* Pt3Cu5 in I-4m2: EAM (force field) elastic constant C44 78.26 GPa, Poisson's ratio (Hill average) 0.371, longitudinal speed of sound in a polycrystal 3.862 km/s, transverse speed of sound in a polycrystal 1.747 km/s, elastic Debye temperature 254.0 K
* Fe4IrIn5 in P4/mmm: SevenNet-l3i5 (machine-learned potential) (remark: doubtful: it relaxed to a cell whose proportions differ from the given one's by over 8%) elastic constant C44 51.98 GPa, Poisson's ratio (Hill average) 0.426
* HfZr2Pt4As4 in #121: PET-OMAD-S (machine-learned potential) elastic constant C44 45.50 GPa, Poisson's ratio (Hill average) 0.367, longitudinal speed of sound in a polycrystal 3.826 km/s, transverse speed of sound in a polycrystal 1.752 km/s, elastic Debye temperature 215.0 K
* HfPdPb in #216: LDA elastic constant C44 64.55 GPa, Poisson's ratio (Hill average) 0.318, longitudinal speed of sound in a polycrystal 4.039 km/s, transverse speed of sound in a polycrystal 2.086 km/s, elastic Debye temperature 252.5 K
* W2RuB2 in #127: SevenNet-0 (machine-learned potential) elastic constant C44 106.6 GPa, Poisson's ratio (Hill average) 0.413, longitudinal speed of sound in a polycrystal 5.458 km/s, transverse speed of sound in a polycrystal 2.105 km/s, elastic Debye temperature 316.3 K
* HgGaSbSe in #160, on the lattice of HgGaSbTe: r2SCAN elastic constant C44 18.13 GPa, Poisson's ratio (Hill average) 0.217, longitudinal speed of sound in a polycrystal 3.101 km/s, transverse speed of sound in a polycrystal 1.865 km/s, elastic Debye temperature 193.5 K
* MoRh3Pt4 in #139: PET-OMat-S (machine-learned potential) elastic constant C44 138.4 GPa, Poisson's ratio (Hill average) 0.316, longitudinal speed of sound in a polycrystal 4.817 km/s, transverse speed of sound in a polycrystal 2.501 km/s, elastic Debye temperature 338.2 K
* VSi7C8 in #156: PET-OMat-S (machine-learned potential) elastic constant C44 104.4 GPa, Poisson's ratio (Hill average) 0.218, longitudinal speed of sound in a polycrystal 10.87 km/s, transverse speed of sound in a polycrystal 6.526 km/s, elastic Debye temperature 977.5 K
* TaTiRu3Co3 in P-4m2: SevenNet-0 (machine-learned potential) elastic constant C44 54.39 GPa, Poisson's ratio (Hill average) 0.417
* In6N5As in #157: PBEsol elastic constant C44 38.95 GPa, Poisson's ratio (Hill average) 0.326, Vickers hardness (empirical estimate) 6.823 GPa, longitudinal speed of sound in a polycrystal 5.097 km/s, transverse speed of sound in a polycrystal 2.590 km/s, elastic Debye temperature 335.2 K
* In6GaAs6Sb in #160: PET-OMAD-S (machine-learned potential) elastic constant C44 22.65 GPa, Poisson's ratio (Hill average) 0.293, Vickers hardness (empirical estimate) 3.802 GPa, longitudinal speed of sound in a polycrystal 3.933 km/s, transverse speed of sound in a polycrystal 2.128 km/s, elastic Debye temperature 231.8 K
* Sc4RhCo2Ag in #166: PET-OMat-S (machine-learned potential) elastic constant C44 39.34 GPa, Poisson's ratio (Hill average) 0.336, longitudinal speed of sound in a polycrystal 5.008 km/s, transverse speed of sound in a polycrystal 2.487 km/s, elastic Debye temperature 323.4 K
* Cs2In2Bi2S in #139: PET-MAD-S 1.6 (machine-learned potential) elastic constant C44 0.70 GPa, Poisson's ratio (Hill average) 0.329
* CdHg4Se5 in #82: vdW-DF2 elastic constant C44 15.83 GPa, Poisson's ratio (Hill average) 0.363, longitudinal speed of sound in a polycrystal 2.719 km/s, transverse speed of sound in a polycrystal 1.260 km/s, elastic Debye temperature 130.8 K
* LiYO2 in P4/nmm: PET-OMat-S (machine-learned potential) elastic constant C44 5.53 GPa, Poisson's ratio (Hill average) 0.375
* Ti3Ag3Pd2 in #166: EAM (force field) elastic constant C44 28.08 GPa, Poisson's ratio (Hill average) 0.374, longitudinal speed of sound in a polycrystal 4.537 km/s, transverse speed of sound in a polycrystal 2.036 km/s, elastic Debye temperature 266.1 K